DFT results

Crystal, Symmetry, Case, Theory, Remark, Result
one Ni atom on free-standing monolayer 1H-WSe2 with a vacancy of one W and three of its Se neighbours (cut from the upper face), -, where it lands from above, r2SCAN+rVV10, -, Bader partial charge of nickel 0.18 e; Hirshfeld-partitioned spin magnetization on Ni 0.00 Bohr magnetons; total magnetization 0 Bohr magnetons; d_min(Ni–Se) 2.34 Å; d_min(Ni–W) 2.56 Å
free-standing (010) slab of antipolar orthorhombic (Pbca) Hf0.5Zr0.5O2 with 6 cation layers, -, "indexed on a 10.0 × 5.2 × 5.1 Å cell, Hf and Zr in alternate planes, in-plane lattice relaxed, with areas as cut, bare", PBEsol on r2SCAN+rVV10 geometries, not checked against measurements, surface energy per unit area (mean of both faces) 1.7 J m⁻²; excess energy over the monoclinic bulk crystal (space group P21/c) 485.4 meV per cation; total energy of the corresponding bulk phase relative to the bulk m-phase (P21/c) 40.9 meV per cation; vacuum-level difference ΔE_vac between the two sides (absolute value) 0.76 eV
"pyridine adsorbed on hydroxylated rutile SnO2(110), with 4.7 terminal OH and 4.7 bridging OH per nm²", -, "coverage 0.78 per nm², intact", r2SCAN+rVV10, not checked against measurements; depends on the slab's thickness, "electronic adsorption energy ΔE_ads, exothermic negative -0.74 eV"
Mn-doped monoclinic ZrO2 (P21/c) with Mn on 6.25% of cation sites and charge-compensating vacancies on 3.12% of O sites, -, "stress-free, one quasi-random Zr30Mn2O62 cell", r2SCAN+rVV10, not checked against measurements, shortest lattice parameter of the pseudocubic cell 5.140 Å; intermediate pseudo-cubic cell parameter 5.217 Å; maximum pseudocubic lattice parameter 5.300 Å
one Ca adatom on Stone-Wales-defective free-standing graphene, -, -, HSE06+rVV10 on r2SCAN+rVV10 geometries, not checked against measurements, cross-layer diffusion barrier starting at the landing site 8.63 eV
the reaction BH2N(C(CH3)(NCH3))(CH3)* → Me-amd* + BH2* on Cu(111), -, "Me-amd: N,N'-dimethylacetamidinate", harmonic transition-state theory on optB88-vdW//rev-vdW-DF2, the same calculation in rev-vdW-DF2 missed its lab check on barriers, "base-10 logarithm of the forward reaction rate constant in s⁻¹ at 200 °C 2.3; base-10 logarithm of the forward reaction rate constant in s⁻¹ at 300 °C 4.3; base-10 logarithm of the forward reaction rate constant in s⁻¹ at 400 °C 5.7; log10 of the reverse rate coefficient in s⁻¹ per surface site at 300 °C, for unit coverages of the reacting species 11.9; log10 of the probability of reaction per surface impingement from the gas at 300 °C -4.6"
interstitial H in amorphous In-Zn oxide (In:Zn = 1:1), -, -, HSE06 (relaxed in HSE06), a learned potential made the glass; not checked against measurements; the RPA puts such levels lower in energy, "sample-to-sample spread (1σ) in the +1/-1 transition level, with each charge at its most stable site and only the hydride form at charge -1 0.14 eV"
gaseous TaHCl4⁻, -, "doublet, anion of: tetrachlorohydridotantalum", ωB97X-D3(BJ), -, charge on the Ta atom from Hirshfeld population analysis (HPA) 0.36 e; charge on the H atom from Hirshfeld population analysis (HPA) -0.15 e; least positive chlorine partial atomic charge (Hirshfeld) -0.36 e; most positive Hirshfeld charge on a single Cl atom -0.25 e; spin population (Hirshfeld) of the tantalum atom 0.81; spin population (Hirshfeld) of the hydrogen atom 0.01
clean cobalt (0001) surface, -, "reaction Hf(NMe2)4 → C8H23HfN4* + H* (by C-H scission; Hf(NMe2)4 = tetrakis(dimethylamido)hafnium) at a full inhibitor layer of ethanol (bound by EtOH → C2H5O* + ½ H2; 5.4 per nm²), 1.47 nm² cell, gas at 10 Pa", transition-state theory on optB88-vdW//r2SCAN+rVV10, "not checked against measurements; an unconfirmed saddle; the inhibitors move aside, over an unknown barrier; with estimated vibrations", "activation energy of the reaction from the adsorbed state, from the local Arrhenius slope at 250 °C 1.82 eV; log k (base 10, k in s⁻¹) for the surface reaction from the adsorbed state at 250 °C -7.6; log k_b (base 10, backward reaction, s⁻¹) at 250 °C 10.7; log10 of the fraction of impinging molecules that react at 250 °C -19.5"
"Ca and Ti co-doped wurtzite AlN (16.7% and 16.7% of cation sites, respectively)", -, "(0001) film at -3% biaxial strain, one quasi-random Al32Ca8Ti8N48 cell, single domain", r2SCAN+rVV10, this method missed its lab check, "effective piezoelectric coefficient d33,f of a clamped film along the film normal 3.11 pm/V"
monoclinic HfO2, P21/c, "Co on Hf's site, net spin 5 μB at charge 0 and 4 μB at charge -1", DD-r2SCAN, the same atoms are lower as another defect; such values missed their lab check, "accepting-mode phonon energy ħΩ for charge state 0, along the 0/-1 configuration coordinate 27 meV; E(q = -1, R_eq of q = 0) − E(q = -1, R_eq of q = -1) 1.38 eV; dimensionless Huang–Rhys coupling constant S for the defect relaxing in charge state -1 from its charge 0 geometry 41; accepting-mode phonon energy ħΩ for charge state -1, along the 0/-1 configuration coordinate 29 meV; emission FWHM at 0 K for electron capture in charge state 0 0.54 eV"
[ZrF7]3- in aqueous media, -, "capped octahedral, singlet", ωB97M-V/SMD//B3LYP-D4 with no outer waters, -, IAO charge on Zr 1.86 e; mean IAO charge of the coordinated fluorine atoms -0.70 e
amorphous oxide with a metal composition of In:Ga:Zn = 2:1:3, -, "O atom (bonded to 2 In and 2 Zn; 2.75 Å from the defect) at an O vacancy (charge +2; the missing O was bonded to 2 In and 1 Zn; nearest metals Zn at 2.1 Å, In at 2.2 Å, In at 2.3 Å, In at 3.3 Å and Zn at 3.5 Å)", LAK on r2SCAN geometries, such values missed their lab check; a learned potential made the glass, ¹⁷O C_Q -1.41 MHz
Al segregant at the N-terminated Rh(111)/TiN(111) coincidence interface, -, "substituting on the most compressed Rh site, one solute atom per 1.00 nm², matched at 16:13 surface cells, rotated by 13.9°, TiN strained by -0.4% and -0.4%", r2SCAN, "not checked against measurements; an idealized interface, with no sites tried inside the TiN", energy change on moving the solute from a substitutional site in bulk Rh to the segregation site -0.19 eV
gaseous BF(NH2), -, name: amidofluoroboron, ωB97X-D3(BJ), -, d(B–F) 1.332 Å; d(B–N) 1.391 Å; F-B-N bond angle 122 °
the gas-phase dissociative electron attachment e⁻ + Ga(OH) → Ga + OH⁻, -, -, B2GP-PLYP-D3(BJ)//ωB97X-D3(BJ), not checked against measurements, thermochemical reaction threshold ΔE(0 K) 2.96 eV
"ZrO2 in the polar orthorhombic Pca2_1 structure with Gd replacing 12.5% and Ti replacing 6.25% of the cations, charge-balanced by vacancies on 3.12% of the O sites", -, "stress-free, one quasi-random Zr26Gd4Ti2O62 cell", r2SCAN, not checked against measurements; the polar phase is strongly distorted, unit-cell parameter a 5.256 Å; unit-cell dimension along the b axis 5.128 Å; c-axis length 5.134 Å
polar orthorhombic (Pca21) ZrO2 with Ca on 3.12% of the cation sites and compensating vacancies on 1.56% of the O sites, -, "(111) film at -1% biaxial strain, one quasi-random Zr31CaO63 cell, single domain, axis 1 the long one and 3 along the polarization as counted from fluorite", r2SCAN+rVV10, not checked against measurements, second-order elastic constant C44 85 GPa; second-order elastic constant C55 85 GPa; second-order elastic constant C66 118 GPa
bare W(110), -, "reaction C2H5O* → C2H5* + O* at a full inhibitor layer of ethanol (bound by EtOH → C2H5O* + ½ H2; 6.7 per nm²), 1.48 nm² cell", rev-vdW-DF2//r2SCAN+rVV10, r2SCAN+rVV10 missed its lab check on layers' densities and losses; the products may lie far above their lowest places, energy of reaction to the adsorbed products -1.13 eV
zinc-blende gallium monoarsenide, -, "point defect Cu_i, charge +1", r2SCAN, "such values missed their lab check, which had only other elements; one k-point can split like atoms by about 0.3 eV", "initial-state Ga 2p core-level shift (CLS) in binding energy vs. pristine bulk, mean over 6 atoms 2.9 Å from the defect centre 0.33 eV"
the aqueous equilibrium [Zn(C5H7O2)(H2O)4]⁺ ⇌ [Zn(C5H7O2)(OH)(H2O)3] + H⁺, -, "ligand, in any protonation state: acetylacetonate", DLPNO-CCSD(T)/CBS//B3LYP-D4 plus ωB97M-V/SMD solvation with no outer waters and a literature proton hydration energy, the same calculation in ωB97M-V/SMD missed its lab check; the method's mean absolute error on like measurements is 4.4 log units, pKa value at 25 °C 11.2
appearance of S⁺ from gaseous WSCl3 under electron impact (co-products: WCl3 + 2 e⁻), -, -, CCSD(T)//ωB97X-D3(BJ), not checked against measurements; some of this molecule's thresholds have a large triples correction, thermochemical reaction threshold ΔE(0 K) 15.20 eV
Al3Sc, Pm-3m, "free-standing 0.61 nm diameter [111] nanowire, 12 atoms per repeat, as Al9Sc3", PBEsol on rescaled r2SCAN geometries, functionals differ widely on its moments, largest local magnetic moment on any atom 0.12 Bohr magnetons; lowest site magnetic moment (largest moment taken as positive) 0.00 Bohr magnetons; summed site magnetic moments Σm_i per 12-atom cell 0.48 Bohr magnetons
the intermediate in the aqueous cleavage of the Si-O bond of SiF2-O in the ring SiF2O(SiH2O)2 (a cluster model of strained SiO2) by OH⁻, -, "3 further explicit waters, etchant at 1 mol/L, associative path; at this point: adduct", B3LYP-D4/C-PCM, -, Si–O distance to the leaving group 1.732 Å